DFT results

Crystal & Case & Method & Remark & Core-level C 1s binding-energy shift (relative to C bonded to H and 2 C in gaseous benzaldehyde, 1.39 and 1.39 Å from its heavy neighbours) [eV] \\
\hline
OH-terminated amorphous SiO$_{2}$ (4.1 OH nm⁻²) & C atom (in C7H6O; bonded to H and 2 C; one of 5 alike) of reacted benzaldehyde (inserted into a surface Si-O bond), coverage 0.69 per nm² & HSE06 ΔSCF on r2SCAN+rVV10 geometries & not checked against measurements; one small patch, and a learned potential made the glass; the surface is metastable, as it has a lower form; other products may be lower & -0.57 \\